Simulation summary

We ran rev-vdW-DF2//r2SCAN+rVV10 on the reaction O-H* + Mo(NMe2)4 → O-Mo(NMe2)3* + HNMe2 (Mo(NMe2)4 = tetrakis(dimethylamido)molybdenum) at a full inhibitor layer of acetic acid (bound by AcOH + OH* → C2H3O2* + H2O; 3.4 per nm²) on amorphous SiO2 with 4.1 OH per nm² (1.45 nm² cell) (remark: not checked against measurements; one patch of a glass that a learned potential made; the slab has a lower form) and found that its reaction energy to the adsorbed products, relative to the separated reactants is -0.33 eV and its reaction energy to the fully separated products, referenced to the separated reactants is 0.04 eV.
When an In atom (bonded to 4 O; to 5 O without the defect; 2.79 Å from the defect) at an O vacancy holding two H (charge 0; as two H on metals; the missing O was bonded to 3 In and 1 Ga; nearest metals Ga at 1.9 Å, In at 2.3 Å, In at 2.4 Å, In at 2.8 Å and In at 3.6 Å) in a-InGaZnO4 (low density, 5.53 g/cc) is calculated with r²SCAN (remark: such values missed their lab check, which had only other elements; a learned potential made the glass; includes a lasting rearrangement of the glass), the C_Q(¹¹⁵In) is -218 MHz and the quadrupole asymmetry parameter η is 0.71.